Compound	Symmetry	Theory	Remark	Result
LaYGaSi	Amm2	HSE06 hybrid DFT	without LO-TO splitting	top zone-centre optical mode 277 cm⁻¹
CaMg3SnN4	Cm, monoclinic	r2SCAN meta-GGA	-	electron effective mass 0.21 m_e
sodium metaborate	I-42d, tetragonal	DFT (PBEsol)	-	Voigt–Reuss–Hill shear modulus 93.26 GPa; VRH Young's modulus 232.6 GPa; single-crystal elastic constant C11 327.7 GPa; single-crystal elastic constant C12 69.65 GPa; single-crystal elastic constant C13 106.9 GPa
Cd4Mg2Se5Te	Cm, monoclinic	BLYP+D3(BJ)	-	average volume per atom 28.8 Å³ per atom